Computed values

r2SCAN meta-GGA run on TaNb2Sn in P4/nmm, no. 129 finished: K0 = 155 GPa